Simulation summary

compound & space group & system & functional & remark & result \\
\hline
ZrPd$_{6}$In & P4/mmm & - & HISS & - & N(E) within ~0.2 eV of E$_{F}$ 0.153 states/eV per atom \\
Ni3Si & Pm-3m & - & PBEsol & doubtful & λ$_{ep}$ 0.108; electron MFP at room temperature 10.87 nm \\
W$_{2}$MoC$_{3}$ & Cm & - & PET-OMat-S (machine-learned potential) & - & minimum optical phonon frequency ω$_{min}$ at the Γ point (imaginary modes negative) 180.8 cm-1 \\
BaMgCu & P4/nmm & - & PBEsol & - & N(E) within ~0.2 eV of E$_{F}$ 0.749 states/eV per atom; Voigt–Reuss–Hill shear modulus 11.19 GPa; Hill-averaged Young's modulus 28.08 GPa; c$_{11}$ 43.93 GPa; c$_{12}$ 15.95 GPa; c$_{13}$ 14.28 GPa \\
PbSe & P21/m & at 1.5 GPa & r2SCAN & - & minimum optical phonon frequency ω$_{min}$ at the Γ point (imaginary modes negative) 29.00 cm-1 \\
tetrabromosilane (SiBr$_{4}$) & I-42m & at 2 GPa & rVV10 & - & minimum optical phonon frequency ω$_{min}$ at the Γ point (imaginary modes negative) 62.42 cm-1 \\
Zr4Ta3TiGe4 & I-42m & - & r2SCAN & - & minimum optical phonon frequency ω$_{min}$ at the Γ point (imaginary modes negative) 71.11 cm-1 \\
NbPdGe & P6$_{3}$/mmc & - & r2SCAN & - & volumetric mass density 9.504 g/cm3; average distance from each atom to its closest neighbor 2.640 Å; unit-cell parameter a 4.347 Å; unit cell dimension c 5.806 Å; ⟨d$_{NN}$⟩ (Ge site, 11-fold coordination) 2.794 Å \\
BaPtSi$_{3}$ & I4mm & - & HSE06 & - & N(E) within ~0.4 eV of E$_{F}$ 0.281 states/eV per atom; frequency of the highest optical mode at Γ in the computed cell 350.5 cm-1 \\
YAgS$_{2}$ & P3m1 & - & PBEsol & - & electron band mass 0.84 m0 \\
PbCd$_{3}$S$_{4}$ & Cm & - & WC & doubtful: it includes the strain energy of another functional's geometry & E$_{f}$ -0.52 eV atom⁻¹ \\
Rb$_{4}$MgP$_{2}$ & R-3m & - & SevenNet-0 (machine-learned potential) & - & minimum optical phonon frequency ω$_{min}$ at the Γ point (imaginary modes negative) 38.25 cm-1 \\
ThNBr & P4/nmm & -1.5% biaxial strain in the (001) plane, other dimensions held & HSE06 & doubtful: it relaxed to a cell whose proportions differ from the given one's by over 8%; without LO-TO splitting & maximum zone-center phonon frequency (no LO-TO splitting) 625 cm-1 \\
In$_{4}$SbBi$_{3}$ & P-43m & - & PET-OMAD-S (machine-learned potential) & - & minimum optical phonon frequency ω$_{min}$ at the Γ point (imaginary modes negative) 25.60 cm-1 \\
CoCrF$_{6}$ & R-3 & - & r2SCAN & not the ground state & E$_{f}$ -2.60 eV atom⁻¹ \\
FeTaCSe$_{2}$ & P3m1 & - & sX-LDA & - & cell volume per atom 15.5 Å³ per atom \\
CaYZn$_{2}$ & Fm-3m & - & LDA & - & N(E) within ~0.2 eV of E$_{F}$ 0.643 states/eV per atom; average Fermi velocity 4.663 10⁵ m/s \\
Sr$_{2}$P & I4$_{1}$/amd & - & PBEsol & - & E$_{f}$ -0.83 eV atom⁻¹ \\
BaMnPF & P4/nmm & - & optPBE-vdW & - & net magnetic moment μ 0.35 μ_B/atom \\
SrRuCdH$_{6}$ & R3m & - & AM05 & without LO-TO splitting & maximum zone-center phonon frequency (no LO-TO splitting) 1859 cm-1 \\
iridium dinitride (IrN$_{2}$) & P2$_{1}$/c & +2.4% uniaxial strain along [010] & SevenNet-l3i5 (machine-learned potential) & - & cell volume per atom 9.5 Å³ per atom \\
TaMnCrS6 & Cm & - & r2SCAN & doubtful: it includes the strain energy of another functional's geometry & E$_{mix}$ (ref. TaMn$_{2}$S$_{6}$ and TaCr$_{2}$S$_{6}$, both C2/m) -47.29 meV per atom \\
ordered MgSn$_{0.5}$Ge$_{0.5}$N$_{2}$ & Pmn2$_{1}$ & - & PET-OMat-S+D3(BJ) (machine-learned potential) & - & cell volume per atom 12.8 Å³ per atom \\
ordered Ba$_{0.5}$Ca$_{0.5}$AuAg & P-3m1 & at 8 GPa & PBEsol & - & calculated bandgap energy 0.00 eV \\
GaSnSb & P-3m1 & +3% uniaxial strain along [1-100] & MACE-MPA-0 (machine-learned potential) & - & elastic strain energy 3.734 meV per atom; uniaxial normal stress (compression negative) 1.242 GPa \\
ordered Sn$_{1.5}$Si$_{1.5}$Pb & Amm2 & at 3 GPa & LDA & - & N(E) within ~0.2 eV of E$_{F}$ 0.126 states/eV per atom \\
WCu$_{2}$Ni & P4/mmm & - & HSE06 & - & calculated bandgap energy 0.00 eV \\
CsBr & P63/mmc & - & PET-OMat-S (machine-learned potential) & - & minimum optical phonon frequency ω$_{min}$ at the Γ point (imaginary modes negative) 34.70 cm-1 \\
Rb$_{2}$TlI$_{3}$ & Immm & +1.5% biaxial strain in the (001) plane & GW (G₀W₀@HSE06) & - & calculated E$_{g}$^dir 5.556 eV \\
Rb$_{2}$AuAs & Cmcm & on the lattice of Cs2AuAs & RS-DDH & - & calculated E$_{g}$^dir 1.594 eV \\
Pb2Cd2S3Se & R-3m & +3.6% shear strain between [1-100] and [0001] & PET-MAD-S 1.6 (machine-learned potential) & without LO-TO splitting & maximum zone-center phonon frequency (no LO-TO splitting) 258 cm-1 \\
ordered Mg$_{0.75}$Zn$_{0.25}$Pt & I4/mmm & - & r2SCAN+D3(BJ)-ATM & - & N(E) within ~0.2 eV of E$_{F}$ 0.213 states/eV per atom \\